| Crystal | Space group | System | Theory | Remark | Specific surface energy [J/m2] |
|---|---|---|---|---|---|
| orthorhombic Ru<sub>3</sub>Rh<sub>2</sub>CoAl<sub>6</sub> (001) | No. 71 | 18.8 Å film | PBEsol | - | 2.47 |
| monoclinic In<sub>2</sub>Ga<sub>2</sub>AlN<sub>5</sub> (100) | No. 5 | 3.7 Å film | MS1 | doubtful: it includes the strain energy of another functional's geometry | 2.16 |
| PbSnPo2 | R-3m | (11-20) surface, 6.9 Å film | PBEsol | - | 0.47 |
| monoclinic CuVO<sub>3</sub> (010) | No. 8 | 6.3 Å film | HSE06 | doubtful: it includes the strain energy of another functional's geometry | 0.86 |
| cubic Mg<sub>3</sub>Ga (111) | No. 221 | 10.0 Å film | PBEsol | - | 0.63 |
| tetragonal TiTa (101) | No. 123 | 10.3 Å film | HSE06 | doubtful: it includes the strain energy of another functional's geometry | 2.46 |
| orthorhombic W<sub>7</sub>Ag (010) | No. 65 | 8.9 Å film | PET-OMat-S (machine-learned potential) | - | 2.70 |
| MgRh4Zn3 | R-3m | (11-20) surface, 6.4 Å film | PBEsol | - | 1.93 |
| Ti3Te4 | C2/m | (110) surface, 3.6 Å film | LDA | - | 0.86 |
| trigonal Ca<sub>2</sub>CdO<sub>3</sub> (10-10) | No. 164 | 5.9 Å film | rSCAN | doubtful: it includes the strain energy of another functional's geometry | 1.65 |
| hexagonal Hf<sub>3</sub>IrAu<sub>2</sub>Al<sub>3</sub> (10-10) | No. 189 | 11.6 Å film | HSE06 | doubtful: it includes the strain energy of another functional's geometry | 1.99 |
| polar orthorhombic HfO<sub>2</sub> (110) | No. 29 | 7.2 Å film | HSE06 | - | 1.58 |
| tetragonal Au<sub>5</sub>Sn<sub>4</sub> (001) | No. 87 | 4.1 Å film | r2SCAN | doubtful: it includes the strain energy of another functional's geometry | 0.61 |
| RbK2I3 (10-10) | P-3m1, No. 164 | film 13.1 angstroms in thickness | HSE06 | - | 0.26 |
| V4W3Cr | P4/mmm | (110) surface, 8.5 Å film | r²SCAN+rVV10 | - | 3.39 |
| hexagonal ScAg<sub>3</sub>Zn<sub>2</sub> (10-10) | No. 194 | 11.6 Å film | r²SCAN+D3(BJ)-ATM | - | 1.40 |
| monoclinic Ca<sub>2</sub>Ir<sub>2</sub>InSn<sub>3</sub> (010) | No. 8 | 8.7 Å film | LDA | doubtful: it includes the strain energy of another functional's geometry | 1.42 |
| orthorhombic Lu<sub>2</sub>ZrO<sub>5</sub> (010) | No. 63 | 10.9 Å film | PET-OMat-S (machine-learned potential) | - | 1.17 |
| tetragonal ZnTa<sub>2</sub>O<sub>6</sub> (100) | No. 136 | 4.7 Å film | PBEsol | - | 0.99 |
| Co4Pd3 | Immm | (100) surface, 3.9 Å film | MEAM (force field) | - | 1.96 |
| tetragonal Ti<sub>2</sub>RhSi<sub>2</sub> (100) | No. 127 | 12.2 Å film | LDA | doubtful: it includes the strain energy of another functional's geometry | 2.61 |
| monoclinic Zr<sub>2</sub>NiGe<sub>2</sub> (001) | No. 12 | 8.5 Å film | r2SCAN | - | 1.79 |
| V3Ru4Zn | R-3m | (11-20) surface, 10.5 Å film | r²SCAN+SOC | doubtful: it includes the strain energy of another functional's geometry | 2.66 |
| orthorhombic CdAs<sub>2</sub> (100) | No. 33 | 10.3 Å film | PBEsol+D3(BJ) | doubtful: it includes the strain energy of another functional's geometry | 0.55 |
| orthorhombic HgZnSSe (110) | No. 17 | 12.2 Å film | r2SCAN | - | 0.27 |
| Ge3SSeTe (010) | Cm, No. 8 | film 7.9 angstroms in thickness | PET-OMat-S (machine-learned potential) | - | 0.22 |
| Pt6Cu5As | Immm | (001) surface, 5.9 Å film | HSE06 | doubtful: it includes the strain energy of another functional's geometry | 1.91 |
| InGaAl3As5 | Cm, monoclinic | (0 1 0) slab, film 6.1 angstroms in thickness | PET-OMAD-S (machine-learned potential) | - | 0.72 |
| tetragonal Rb<sub>2</sub>TeO<sub>2</sub>F<sub>4</sub> (101) | No. 87 | 10.2 Å film | SevenNet-l3i5 (machine-learned potential) | - | 0.11 |
| trigonal SrCa<sub>3</sub>Cu<sub>4</sub> (11-20) | No. 156 | 6.2 Å film | HSE06 | doubtful: it includes the strain energy of another functional's geometry | 0.69 |
| Al2B2P3Sb | R3m | (11-20) surface, 5.5 Å film | r2SCAN | - | 0.99 |
| rhombohedral Sr<sub>2</sub>ScBiO<sub>6</sub> (11-20) | No. 148 | 11.6 Å film | SevenNet-0 (machine-learned potential) | - | 0.89 |